Computed values

With r2SCAN meta-GGA, we obtain for lanthanum nickel gallium antimonide (La$_2$Ni$_4$GaSb$_3$) (P$\bar{4}$m2) a colour CIELAB (L*) of 73, a colour CIELAB (a*) of -1, a colour CIELAB (b*) of 6 and a colour CIELAB (C*) of 7.
With r2SCAN meta-GGA, we obtain for Y2In3Ga3 (Pmmm) a colour CIELAB (L*) of 87, a colour CIELAB (a*) of -2, a colour CIELAB (b*) of 2 and a colour CIELAB (C*) of 3.
With r2SCAN meta-GGA, we obtain for intermetallic Mg$_6$PdGa$_2$ (P$\bar{6}$2m) a colour CIELAB (L*) of 91, a colour CIELAB (a*) of 0.00, a colour CIELAB (b*) of 2 and a colour CIELAB (C*) of 2.
With r2SCAN meta-GGA, we obtain for iron aluminum germanide (Fe$_2$AlGe) (Pm$\bar{3}$m) a colour CIELAB (L*) of 76, a colour CIELAB (a*) of 2, a colour CIELAB (b*) of 7 and a colour CIELAB (C*) of 7.
With r2SCAN meta-GGA, we obtain for intermetallic Pt$_4$CuZn (P4/mmm) a colour CIELAB (L*) of 85, a colour CIELAB (a*) of 0.00, a colour CIELAB (b*) of 7 and a colour CIELAB (C*) of 7.
Calculations on intermetallic Ba$_2$PdBi$_6$ (P$\bar{3}$m1) with r2SCAN+rVV10 yield a colour CIELAB (L*) of 84, a colour CIELAB (a*) of 0.00, a colour CIELAB (b*) of 6 and a colour CIELAB (C*) of 6.
With r2SCAN meta-GGA, we obtain for intermetallic CaIn$_2$ (Imma) a colour CIELAB (L*) of 82, a colour CIELAB (a*) of 1, a colour CIELAB (b*) of -4 and a colour CIELAB (C*) of 4.
With r2SCAN+rVV10, we obtain for lanthanum silver selenide (La$_6$AgSe$_5$) (C2/m) a colour CIELAB (L*) of 56, a colour CIELAB (a*) of 31, a colour CIELAB (b*) of -2 and a colour CIELAB (C*) of 31.
Calculations on neodymium rhodium silicide (Nd$_2$RhSi$_3$) (P6/mmm) with r2SCAN meta-GGA yield a colour CIELAB (L*) of 73, a colour CIELAB (a*) of 2, a colour CIELAB (b*) of 4 and a colour CIELAB (C*) of 5.
Calculations on intermetallic NiPt$_2$ (Cmcm) with r2SCAN meta-GGA yield a colour CIELAB (L*) of 88, a colour CIELAB (a*) of 0.00, a colour CIELAB (b*) of 4 and a colour CIELAB (C*) of 4.
With r2SCAN meta-GGA, we obtain for intermetallic Ho$_3$Ag$_3$Ga$_8$ (Immm) a colour CIELAB (L*) of 82, a colour CIELAB (a*) of 1, a colour CIELAB (b*) of 1 and a colour CIELAB (C*) of 1.
With r2SCAN meta-GGA, we obtain for hafnium nitride (Hf$_6$N) (P$\bar{3}$1m) a colour CIELAB (L*) of 78, a colour CIELAB (a*) of -3, a colour CIELAB (b*) of 0.00 and a colour CIELAB (C*) of 3.
With r2SCAN meta-GGA, we obtain for vanadium tin carbide (V$_2$SnC) (R$\bar{3}$m) a colour CIELAB (L*) of 75, a colour CIELAB (a*) of 2, a colour CIELAB (b*) of 0.00 and a colour CIELAB (C*) of 2.
Calculations on intermetallic Ca$_4$PdPt (P4/mmm) with r2SCAN meta-GGA yield a colour CIELAB (L*) of 88, a colour CIELAB (a*) of -11, a colour CIELAB (b*) of 19 and a colour CIELAB (C*) of 22.
With r2SCAN meta-GGA, we obtain for intermetallic Ca$_2$Au$_2$Hg$_3$ (Cmmm) a colour CIELAB (L*) of 85, a colour CIELAB (a*) of 0.00, a colour CIELAB (b*) of 2 and a colour CIELAB (C*) of 2.
With r2SCAN meta-GGA, we obtain for intermetallic Sr$_2$MgIr$_2$Ga (Ibam) a colour CIELAB (L*) of 80, a colour CIELAB (a*) of 2, a colour CIELAB (b*) of 2 and a colour CIELAB (C*) of 3.
With r2SCAN meta-GGA, we obtain for Ra$_2$LuPoO$_6$ (Fm$\bar{3}$m) a colour CIELAB (L*) of 43, a colour CIELAB (a*) of 6, a colour CIELAB (b*) of 16 and a colour CIELAB (C*) of 17.
With r2SCAN meta-GGA, we obtain for actinium ruthenium silicide (AcRu$_2$Si$_2$) (I4/mmm) a colour CIELAB (L*) of 73, a colour CIELAB (a*) of -5, a colour CIELAB (b*) of 8 and a colour CIELAB (C*) of 9.
With r2SCAN meta-GGA, we obtain for ZrCuZn (P-62m) a colour CIELAB (L*) of 82, a colour CIELAB (a*) of -1, a colour CIELAB (b*) of 5 and a colour CIELAB (C*) of 5.
Calculations on Ta3Pt2N (P4132) with r2SCAN meta-GGA yield a colour CIELAB (L*) of 77, a colour CIELAB (a*) of 3, a colour CIELAB (b*) of 0.00 and a colour CIELAB (C*) of 3.
With r2SCAN meta-GGA, we obtain for intermetallic BaCaMgAl (F$\bar{4}$3m) a colour CIELAB (L*) of 83, a colour CIELAB (a*) of -5, a colour CIELAB (b*) of 1 and a colour CIELAB (C*) of 5.
With r2SCAN meta-GGA, we obtain for YNiPd2Ga4 (R-3m) a colour CIELAB (L*) of 75, a colour CIELAB (a*) of 1, a colour CIELAB (b*) of 2 and a colour CIELAB (C*) of 2.
With r2SCAN meta-GGA, we obtain for Au6AlBi (No. 123) a colour CIELAB (L*) of 87, a colour CIELAB (a*) of 1, a colour CIELAB (b*) of 6 and a colour CIELAB (C*) of 6.
Calculations on Nb2AlB6 (P6/mmm) with r2SCAN meta-GGA yield a colour CIELAB (L*) of 78, a colour CIELAB (a*) of 2, a colour CIELAB (b*) of 0.00 and a colour CIELAB (C*) of 2.
Calculations on intermetallic Mg$_2$In$_5$Bi$_4$ (P2/m) with r2SCAN+rVV10 yield a colour CIELAB (L*) of 89, a colour CIELAB (a*) of 0.00, a colour CIELAB (b*) of 0.00 and a colour CIELAB (C*) of 0.00.
With r2SCAN meta-GGA, we obtain for Sc$_3$RhGaAl$_2$Sn$_2$ (Amm2) a colour CIELAB (L*) of 75, a colour CIELAB (a*) of 1, a colour CIELAB (b*) of -2 and a colour CIELAB (C*) of 2.
With r2SCAN meta-GGA, we obtain for intermetallic Zn$_2$Ga$_3$Al$_4$ (C2/m) a colour CIELAB (L*) of 96, a colour CIELAB (a*) of -1, a colour CIELAB (b*) of -1 and a colour CIELAB (C*) of 1.
Calculations on intermetallic Cu$_2$AgZn (Cmcm) with r2SCAN meta-GGA yield a colour CIELAB (L*) of 92, a colour CIELAB (a*) of 0.00, a colour CIELAB (b*) of 14 and a colour CIELAB (C*) of 14.
Calculations on intermetallic CaPt$_2$Au$_3$ (P6/mmm) with r2SCAN meta-GGA yield a colour CIELAB (L*) of 78, a colour CIELAB (a*) of -1, a colour CIELAB (b*) of 3 and a colour CIELAB (C*) of 4.
With r2SCAN+rVV10, we obtain for mercury bismuth arsenide (HgBiAs) (P3m1) a colour CIELAB (L*) of 87, a colour CIELAB (a*) of 1, a colour CIELAB (b*) of 1 and a colour CIELAB (C*) of 1.
Calculations on SrPd3In2 (P6/mmm) with r2SCAN meta-GGA yield a colour CIELAB (L*) of 83, a colour CIELAB (a*) of -2, a colour CIELAB (b*) of 13 and a colour CIELAB (C*) of 13.
With r2SCAN meta-GGA, we obtain for intermetallic Sc$_2$RhSn$_6$ (Cmmm) a colour CIELAB (L*) of 80, a colour CIELAB (a*) of 2, a colour CIELAB (b*) of 0.00 and a colour CIELAB (C*) of 2.